Computed values

TaNbV2O10 [Pm], -1.2% biaxial strain in the (100) plane; HSE06; calculated direct band gap: 3.530 eV
MgS [No. 160]; HSE06; calculated direct band gap: 4.555 eV